crystal & system & functional & remark & result \\
\hline
an extra Sn atom in amorphous HfO2 & mean over cells' lowest sites & HSE06 on r2SCAN geometries & not checked against measurements; a learned potential made the glass & (+4/+2) level relative to the valence band maximum 2.34 eV; (+2/0) level relative to the valence band maximum 3.85 eV \\
gallium nitride (GaN) & P(N)–Ca(Ga) complex, net magnetization 0 μB (q = +1), 1 μB (q = 0), metastable geometry for q = 0 & DD-r2SCAN + one-dimensional multiphonon theory with HSE06 coupling & a lower electronic state was found; the carrier changes its orbital on the way; one vibration describes it poorly; such values missed their lab check badly, and real capture can be far faster & hole-capture cross section of the 0 charge state at 300 K, direct multiphonon process 1.4e-16 cm² \\
adsorbed Pt monomer on compressively strained Cu(110) (1.5%, biaxial) & - & r2SCAN+rVV10 & - & closest Cu separation at the energetically most favourable adsorption site 2.47 Å; adatom z coordinate at its ground-state site, with the clean surface's topmost atom at z = 0 1.24 Å; atoms-in-molecules (AIM) charge at the lowest-energy site -0.59 e; abs(μ_spin) on the adatom (Hirshfeld, lowest site) 0.00 μB \\
one Bi adatom on free-standing 1L 1H-MoS2 with one substitutional Re (Re_Mo) & - & HSE06+rVV10 on r2SCAN+rVV10 geometries & not checked against measurements; assumes that the spin changes freely & through-sheet diffusion barrier from the deepest site 6.07 eV \\